First-principles data

Sc substituting for Al at the coincidence interface of Al3Sc(111) with Si-terminated 3C-SiC(111), most stable site, one antisite atom per 1.16 nm², matched at 4:13 surface cells, rotated by 13.9°, SiC strained by 4.1% and 4.1% | DFT-r2SCAN (remark: an idealized interface, with no sites tried inside the SiC) | shortest Sc-C distance from the antisite atom: 2.54 Å | shortest Sc-Si distance from the antisite atom: 2.68 Å | shortest Sc-Al distance from the antisite atom: 2.77 Å | shortest Sc-Sc distance from the antisite atom: 2.99 Å | Bader charge of the Sc antisite atom: 1.30 e | Hirshfeld magnetic moment of the Sc antisite atom: 0.00 μB